First-principles data

Task: estimate the r2SCAN meta-GGA result for rhombohedral AgScSe2 in R3m.
Answer: a-axis length 3.925 Å, c-axis length 21.40 Å, density ρ 5.424 g/cm3, nearest-neighbor distance averaged over all atoms 2.631 Å, minimum first-shell coordination distance d_min of Sc 2.675 Å and d_max from Sc to its first coordination shell 3.168 Å
When AgScSe2 (orthorhombic, AgErSe2 type, P212121) is measured, the density is 5.33 g/cm³ (X-ray density).

Q: What does GGA-PBEsol give for V6Al2C in Immm?
A: The a-axis length is 5.636 Å, the b is 5.867 Å, the c-axis length is 6.903 Å, the density ρ is 5.407 g/cm3 and the nearest-neighbor distance averaged over all atoms is 2.148 Å.